{"formula": "the gas-phase reaction HfCp(OH)3 → HfCp(OH)2 + OH", "xc": "PBE0-D3(BJ)", "remark": "not checked against measurements", "bond dissociation enthalpy at 298 K [kJ mol⁻¹]": 497.6, "ΔS of reaction at T = 298 K and p = 1 bar [J/(mol K)]": 140}
{"formula": "tetragonal Nb5Pd4As4", "sg": "I4/m", "case": "r2SCAN structure", "xc": "PBEsol + Boltzmann transport with a constant mean free path", "remark": "the same calculation in r2SCAN missed its lab check", "initial slope dρ_H/dB of the ordinary Hall resistivity for B ∥ a at 295 K (negative if electron-like) [×10⁻¹⁰ m³/C]": 1.80, "low-field ordinary R_H (295 K, H ∥ c) [×10⁻¹⁰ m³/C]": 4.66, "ordinary Hall coefficient R_0 in the weak-field limit at 295 K, averaged over directions (negative for electron-like carriers) [×10⁻¹⁰ m³/C]": 2.76}
{"formula": "the gas-phase dissociation MnH(CO)4⁺ → Mn(CO)4⁺ + H", "xc": "ωB97M-V//ωB97X-D3(BJ)", "remark": "not checked against measurements; far from the other functionals; a ground state's spin is unsure", "fragmentation energy at 0 K [eV]": 1.69}
{"formula": "polar orthorhombic (Pca21) HfO2 with Y on 3.12% of the cation sites and Nb on 3.12% of the cation sites", "case": "stress-free, one quasi-random Hf30YNbO64 cell, uniform polarization reversal through the tetragonal structure", "xc": "r²SCAN+rVV10", "remark": "this method missed its lab check; real films switch at far lower fields", "E_c (intrinsic, max. path slope, forward) [MV/cm]": 17.5, "homogeneous-switching coercive field from the path's steepest slope, backward [MV/cm]": 17.4}
{"formula": "am-InGaZnO4", "case": "In atom (bonded to 5 O; 2.99 Å from the defect) at an O vacancy (charge +2; the missing O was bonded to 1 In, 1 Ga and 2 Zn; nearest metals Zn at 1.9 Å, Ga at 2.1 Å, Zn at 2.5 Å, In at 3.0 Å and Ga at 3.1 Å)", "xc": "HSE06 on r²SCAN geometries", "remark": "such values missed their lab check, which had only other elements; a learned potential made the glass", "¹¹⁵In nuclear quadrupole coupling constant (C_Q) [MHz]": -156}
{"formula": "bond scission of adsorbed CHCCC that gives CHC* and C2* on the Al-terminated (110) surface of Al3Ta", "xc": "harmonic transition-state theory on RPBE//rev-vdW-DF2", "log₁₀ of the forward rate constant k_f (s⁻¹) at 200 °C": -6.1, "log₁₀ of the forward rate constant k_f (s⁻¹) at 300 °C": -2.8, "log₁₀ of the forward rate constant k_f (s⁻¹) at 400 °C": -0.4, "log10 of the reverse rate constant in s⁻¹ at 300 °C, per site at unit coverages": 0.5}
{"formula": "the gas-phase silylation SiH(N(CH3)2)3 + SiH4 → CH3N(CH3)SiH(SiH3)N(CH3)CH3 + HN(CH3)2", "xc": "r²SCAN-D4//ωB97X-D3(BJ)", "remark": "not checked against measurements", "activation enthalpy at 298 K relative to the separated reactants on the singlet surface [kJ mol⁻¹]": 174.0}
{"formula": "SiF3 adsorbed on Co/Si-terminated CoSi(100)", "xc": "optB88-vdW//rev-vdW-DF2", "remark": "the same calculation in rev-vdW-DF2 missed its lab check", "formation energy relative to HF(g), SiH4(g) and H2(g) [eV]": -5.09}